Compound & Space group & Case & Theory & Remark & Result \\
\hline
MoOCl$_4$ adsorbed at the bare (100) face of cubic TaN, distorted & - & coverage 0.65 per nm², reacted: split into MoCl4 (on N and Ta) and O (on Ta), 1 Mo-O bond opened & r2SCAN+rVV10 & this method missed its lab check; the thin slab distorts; the surface is metastable, as it has a lower form; other products may be lower & energy of reactive adsorption from the gas phase, negative for exothermic adsorption -7.76 eV \\
α-cristobalite SiO2(101) with 4.9 single silanols per nm² & - & C atom (in C6H20HfN3O3Zr; bonded to 3 H and N; one of 6 alike) of the adsorbed product of the step Zr-O-H* + Hf(NMe2)4 → Zr-O-Hf(NMe2)3* + HNMe2 (earlier: ZrCl4 binds at O-H and loses Cl as HCl, then H2O replaces the grafted group's Cl with OH, releasing HCl (three times)), coverage 0.61 per nm² & r2SCAN+rVV10 & the product may have lower forms & d$_{min}$(C–H) 1.09 Å; length of the longest carbon–hydrogen bond 1.10 Å; interatomic distance between bonded C and N atoms 1.46 Å; perpendicular height above the outermost heavy atom of the adsorbate-free substrate 2.5 Å \\
InP & F-43m & under a constant hydrostatic pressure of 8 GPa, in tension along [100], other stresses relaxed, stress and strain counted from the hydrostatic state & DFT-r2SCAN & past the first instability in r2SCAN & lateral strain normal to both the tensile axis and [010] at 33.8% elongation -10.6 %; lateral strain normal to both the tensile axis and [010] at 35% elongation -11.3 % \\
V adatom on a free-standing 1H-MoS$_2$ monolayer with a nearest-neighbour S divacancy in the top layer & - & - & RPBE on r2SCAN+rVV10 geometries & not checked against measurements; from below, a trap on the path costs more to leave & activation energy for passing through the sheet from above, starting from the landing site 2.61 eV; activation energy for passing through the sheet from below, starting from the landing site 0.98 eV \\
HfO2 & P21/c & baddeleyite structure, axes a < b < c, β = 100° & DFT-PBEsol & - & unit-cell parameter a 5.096 Å; cell length b 5.178 Å; c-axis length 5.265 Å; angle between the a and c axes 99.64 deg \\
Ir(100) with one Ir atom 1.8 Å below the surface replaced by Ge & - & - & rev-vdW-DF2 & this method missed its lab check on pure metals; the real surface reconstructs, unlike this one; metastable, as the impurity lies over 1 eV lower away from the site & reaction energy ΔE for host + Ge(s) → Ge-substituted host + Ir(s) 0.48 eV; segregation energy ΔE$_{seg}$ referenced to a like site 3.8 Å beneath the surface (negative values favour this site) -0.12 eV \\
Si DB (back bonds: 2 Ge, 1 Si) near the HfO$_2$/SiO$_2$/Si$_{0.75}$Ge$_{0.25}$(001) interface (Si$_{0.75}$Ge$_{0.25}$ pseudomorphic to Si) & - & 0.6 Å into the Si0.75Ge0.25 from interface 4, the lower (001) face of Si0.75Ge0.25 against SiO2 & HISS & one site in one model; shallow levels aren't counted & equilibrium trap charge state with the Fermi level at E$_v$ of Si$_{0.75}$Ge$_{0.25}$ 0.00 e; lowest-energy charge state with the Fermi level at the Si$_{0.75}$Ge$_{0.25}$ CBM -1 e \\
SiH3OC(CH3)(CHC(CH3)(O)) adsorbed on Rh(211) & - & - & rev-vdW-DF2 & this method missed its lab check; a lower, chelated state may have been missed & binding energy to the surface (negative if bound) -2.39 eV; formation energy relative to CH$_4$(g), H$_2$O(g), SiH$_4$(g) and H$_2$(g) 2.76 eV \\
TiN(111) covered by 2/3 ML O + 1/3 ML OH, both on the N sites that continue the bulk lattice & - & C atom (in C8H27MoN4; bonded to 3 H and N; one of 8 alike) of reacted Mo(NMe2)4 (turned into C8H27MoN4 (with H3 from the slab, on O)), coverage 1.08 per nm² & r2SCAN on r2SCAN+rVV10 geometries & an idealized termination; other products may be lower & ground-state Bader charge of C 0.30 e; difference between the highest and lowest initial-state C 1s shifts of like atoms 0.47 eV \\
Si(CH$_3$)$_3$-OSi(OH)$_3$ (a model compound for silanized oxides or low-k films) undergoing Si–O cleavage by H$_2$PO$_4$⁻ in aqueous medium & - & 3 further explicit waters, etchant at 1 mol/L, direct path with no adduct & PBE0-D3(BJ)/SMD//B3LYP-D4 & this method missed its lab check & ΔG(separated reactants → reactant complex) at 25 °C -1.2 kJ/mol; Gibbs energy of the transition state relative to the separated reactants (Si-O forms and Si-O breaks, 25 °C) 119.0 kJ/mol; relative free energy of the product complex (PC) at 25 °C, with the sum of the isolated reactants set to zero 5.2 kJ/mol \\
La-doped polar orthorhombic HfO$_2$ (Pca2₁) with La on 12.5% of cation sites and charge-compensating vacancies on 3.12% of O sites & - & (111) film at 0% biaxial strain, one quasi-random Hf28La4O62 cell & r2SCAN+rVV10 & not checked against measurements & direction-averaged clamped-strain static permittivity 23.6; through-thickness static dielectric constant at fixed strain 23.2; one third of the trace of the optical dielectric tensor 4.67; static dielectric constant along the long a axis at fixed strain 22.3; static dielectric constant along b at fixed strain 23.8; ε$_c$ at fixed strain (static, polar axis) 24.8 \\
[Zr(C$_2$H$_3$O$_2$)(OH)$_3$(H$_2$O)$_2$](aq) & - & distorted octahedral, singlet, ligand bound by 1 carboxyl O; ligand, in any protonation state: acetate & ωB97M-V/SMD//B3LYP-D4 with no outer waters & - & E$_{HOMO}$ -10.503 eV; LUMO energy (may be a diffuse state) 0.612 eV; continuum solvation energy -156.1 kJ/mol; μ 9.89 D \\
additional bismuth atom in the amorphous SiO$_2$ matrix & - & charge 0, mean over cells & HSE06 on r2SCAN geometries & not checked against measurements; a learned potential made the glass; charge or spin leaves the guest in some cells & barrier to diffuse 10 Å from its lowest-energy site 2.23 eV \\
clean W(110) & - & reaction Hf(NMe2)4 → C8H23HfN4* + H* (by C-H scission; Hf(NMe2)4 = tetrakis(dimethylamido)hafnium) at a full inhibitor layer of methanesulfonic acid (bound by MeSO3H → CH3SO3* + ½ H2; 6.1 per nm²), 1.48 nm² cell & rev-vdW-DF2//r2SCAN+rVV10 & not checked against measurements; an inhibitor lifts off the surface, over an unknown barrier; an unconfirmed saddle; includes a rearrangement of the surface; the inhibitors move aside, over an unknown barrier & ΔE$_{TS}$ (vs. separated reactants) 0.60 eV; activation barrier from the adsorbed state 1.26 eV; transition-state energy difference between the inhibited and uninhibited surfaces (inhibited − uninhibited, each at its best site) 3.64 eV \\
wurtzite GaN & - & N antisite on the Ga site (NGa), charge 0, C3v symmetry, local vibrational mode: the highest of 4 found about its light atoms & RPBE at r2SCAN's lattice & the structure may be metastable in r2SCAN; further local modes may be missing; may depend on the cell's size and k-points; may lie within the host's longitudinal optical band & harmonic frequency 745 cm^-1 \\
InGaZnO$_4$ (amorphous, quench rate = 270 K/ps) & - & 24 Ga atoms, defect-free, quenched sample 7 & r2SCAN with semicore states & such values missed their lab check; a learned potential made the glass & average magnitude of the ⁷¹Ga quadrupole coupling constant C_Q over all Ga atoms 18.7 MHz; magnitude of the ⁷¹Ga quadrupole coupling constant C_Q averaged over the 18 atoms with 4 O nearest neighbors 19.7 MHz; magnitude of the ⁷¹Ga quadrupole coupling constant C_Q averaged over the 6 atoms with 5 O nearest neighbors 15.7 MHz \\